Computed values

KIF2 (P63/mmc), +3% biaxial strain in the (10-10) plane / GLLB-SC / calculated band gap 3.50 eV
Cl1 Li1 O2 (No. 63), under an applied pressure of 2 GPa / HSE06+D3 / calculated band gap 4.53 eV